formula	system	functional	remark	result
Ru solute atom at the Σ3 (112) symmetric tilt grain boundary about [1-10] in fcc Rh	one solute per 0.71 nm² of boundary area	DFT-r2SCAN	only its sign was checked against measurements	Rice-Wang change in the work of separation per solute atom (negative if embrittling) (solute at its most stable site on either fracture surface) -0.03 eV; change in the work of separation per area (solute at its most stable site on either fracture surface) -0.01 J/m²
Ni segregated at the Σ5 (210)[001] symmetric tilt grain boundary in fcc Cu	one solute per 0.86 nm² of boundary area	RPBE	only its sign in r2SCAN was checked against measurements	Rice-Wang change in the work of separation per solute atom (negative if embrittling) (solute at its most stable site on either fracture surface) 0.01 eV
Ni substitution for Si at the (112)[1-10] symmetric tilt GB in C11b-type MoSi2	one solute per 0.82 nm² of boundary area	RPBE	not checked against measurements	Rice-Wang change in the work of separation per solute atom (negative if embrittling) (solute at its most stable site on either fracture surface) 0.42 eV
F at the coincidence interface of Rh(111) with N-terminated wurtzite AlN(000-1)	one solute atom per 0.75 nm², matched at 4:3 surface cells, rotated by 30°, AlN strained by -0.1% and -0.1%	DFT-PBEsol	the same calculation in r2SCAN missed its lab check; an idealized interface, with no sites tried inside the AlN; a lower, rearranged form isn't counted; a lower, rearranged form on a fracture surface isn't counted	Rice-Wang change in the work of separation per solute atom (negative if embrittling) (solute on the Rh fracture surface) -2.20 eV
Ta solute at the (10-11)[1-210] symmetrical tilt grain boundary in hcp Ru	one solute per 0.66 nm² of boundary area	DFT-PBEsol	only its sign in r2SCAN was checked against measurements	Rice-Wang change in the work of separation per solute atom (negative if embrittling) (solute left where the cleavage finds it) 0.28 eV
nitrogen at the coincidence-lattice interface of rhodium (111) with the tantalum-terminated (0001) face of WC-type TaN	areal solute density 1/1.00 nm⁻², commensurate 16:13 surface cells, θ = 13.9°, ε(TaN) = 1.5%, 1.5%	DFT-PBEsol	the same calculation in r2SCAN missed its lab check; an idealized interface, with no sites tried inside the TaN; the conductor would break within itself first	Rice-Wang change in the work of separation per solute atom (negative if embrittling) (solute on the TaN fracture surface) -2.29 eV
Mg-doped Cu(111)/bcc Ta(110) coincidence interface	one solute per 0.78 nm² of interface, lattice-matched at 14:10 surface cells with a 10.2° twist, mismatch strain of 3.1% and -2.7% taken up by Ta	DFT-r2SCAN	this method missed its lab check; an idealized interface, with no sites tried inside the Ta; the conductor would break within itself first	Rice-Wang change in the work of separation per solute atom (negative if embrittling) (solute on the Cu fracture surface) -0.42 eV; change in the work of separation per area (solute on the Cu fracture surface) -0.09 J/m²
indium solute at the Σ5 (210)[001] coincidence-site-lattice symmetric tilt boundary in bcc molybdenum	one solute per 0.89 nm² of boundary area	RPBE	only its sign in r2SCAN was checked against measurements	Rice-Wang change in the work of separation per solute atom (negative if embrittling) (solute at its most stable site on either fracture surface) -1.77 eV
interstitial O at the coincidence interface of B20 CoSi(001) with N-terminated TiN(111)	areal solute density 1/1.15 nm⁻², commensurate 6:15 surface cells, θ = 0°, ε(TiN) = 1.5%, -2.4%	RPBE	the same calculation in r2SCAN missed its lab check; an idealized interface, with no sites tried inside the TiN; the host has moments that may be an artifact; the interface was relaxed in a higher electronic state	Rice-Wang change in the work of separation per solute atom (negative if embrittling) (solute on the CoSi fracture surface) -0.90 eV
Sn at the Cu(111)/TiN(111) coincidence interface with Ti-terminated TiN	areal solute density 1/0.66 nm⁻², commensurate 4:3 surface cells, θ = 30°, ε(TiN) = -2.4%, -2.4%	DFT-r2SCAN	this method missed its lab check; an idealized interface, with no sites tried inside the TiN; the conductor would break within itself first	Rice-Wang change in the work of separation per solute atom (negative if embrittling) (solute on the TiN fracture surface) -1.08 eV; change in the work of separation per area (solute on the TiN fracture surface) -0.26 J/m²
interstitial C at the (101) twin boundary in MnP-type NiSi	one solute atom per 1.01 nm²	DFT-r2SCAN	not checked against measurements; the fracture surfaces are metastable	Rice-Wang change in the work of separation per solute atom (negative if embrittling) (solute at its most stable site on either fracture surface) -0.94 eV; change in the work of separation per area (solute at its most stable site on either fracture surface) -0.15 J/m²; free-surface segregation energy from an interstitial site in bulk NiSi (negative if bound) (solute at its most stable site on either fracture surface) -2.29 eV
hydrogen atom occupying an interstitial hole at the Σ3 (112)[1-10] symmetric tilt CSL boundary in CsCl-structure NiAl	one solute per 0.80 nm² of boundary area	DFT-PBEsol	not checked against measurements	Rice-Wang change in the work of separation per solute atom (negative if embrittling) (solute at its most stable site on either fracture surface) -0.88 eV